{"compound": "HfZrSi2C4", "space_group": "P3m1, No. 156", "method": "SCAN+rVV10", "50th-percentile optical transition energy [eV]": 4.080}
{"compound": "ordered Sb2Se0.5Te2.5", "space_group": "P2/m, No. 10", "method": "B3LYP", "50th-percentile optical transition energy [eV]": 2.407}
{"compound": "Ca3V2O8", "space_group": "R-3m", "method": "MN12-SX", "50th-percentile optical transition energy [eV]": 9.437}
{"compound": "Mg4TeS3O16", "space_group": "P-43m, No. 215", "method": "DFT-PBEsol", "50th-percentile optical transition energy [eV]": 11.42}
{"compound": "Sc2TaNbO8", "space_group": "P2, No. 3", "method": "DFT-PBEsol", "50th-percentile optical transition energy [eV]": 6.803, "mixing enthalpy with respect to Pnc2 ScTaO4 and Pnc2 ScNbO4 [meV per atom]": 0.883}
{"compound": "Bi2GeO5", "space_group": "Cmc21, No. 36", "method": "DFT-r2SCAN", "50th-percentile optical transition energy [eV]": 7.261}
{"compound": "Si2As2O", "space_group": "Cmc21", "method": "DFT-PBEsol", "50th-percentile optical transition energy [eV]": 4.126}
{"compound": "CdMg4O5", "space_group": "I-4", "method": "Hartree-Fock", "50th-percentile optical transition energy [eV]": 19.63}
{"compound": "Se8Te3O", "space_group": "C2, No. 5", "method": "r2SCAN+rVV10", "remark": "doubtful: it relaxed to a cell whose proportions differ from the given one's by over 8%", "50th-percentile optical transition energy [eV]": 3.045, "mixing enthalpy with respect to C2 Se2Te and C2 Se2O [meV per atom]": 46.70}
{"compound": "AgLiCdSiSe4", "space_group": "I-4", "method": "GW (G0W0 from r2SCAN)", "50th-percentile optical transition energy [eV]": 6.494}
{"compound": "β-MgMoO4", "space_group": "C2/m", "system": "Zn substituting for Mg (site 2 of 2), 1 in 4", "method": "DFT-PBEsol", "50th-percentile optical transition energy [eV]": 7.075}
{"compound": "MgHfN2", "space_group": "Fdd2, No. 43", "method": "DFT-r2SCAN", "50th-percentile optical transition energy [eV]": 6.865}
{"compound": "Bi4SnSiO10", "space_group": "Cm, No. 8", "method": "evGW@r2SCAN", "50th-percentile optical transition energy [eV]": 8.552}
{"compound": "MgSbSe3", "space_group": "R-3, No. 148", "method": "r2SCAN+rVV10", "50th-percentile optical transition energy [eV]": 4.406}